Calculated properties

When a free-standing (111) film of 5 cation layers cut from polar orthorhombic (Pca21) Hf0.5Zr0.5O2 (polar axis c, Hf and Zr in alternate planes, with 6 H2O taken up on each face per 45 Å² cell) is calculated with LDA on r2SCAN+rVV10 geometries (remark: not checked against measurements; some molecules are loosely bound and turn easily; sensitive to the arrangement of H), the vacuum level step across the film (positive-polarization side minus negative-polarization side) is -2.57 eV.

When a free-standing (101) slab of polar orthorhombic (Pca21) ZrO2 with 8 cation layers (polar axis c, with 3 HCl taken up on each face per 37 Å² cell) is calculated with PBEsol on r2SCAN+rVV10 geometries (remark: not checked against measurements; it may have no barrier to the lower form; sensitive to the arrangement of H; only metastable), the vacuum level step across the film (positive-polarization side minus negative-polarization side) is -0.33 eV.

When a free-standing (111) film of 5 cation layers cut from polar orthorhombic (Pca21) HfO2 (polar axis c, 1×2 cell, with 3 × (OH⁻ added on the positive face and H⁺ added on the negative face) per 90 Å² cell) is calculated with PBEsol on r2SCAN+rVV10 geometries (remark: not checked against measurements; sensitive to the arrangement of H), the vacuum level step across the film (positive-polarization side minus negative-polarization side) is 0.77 eV.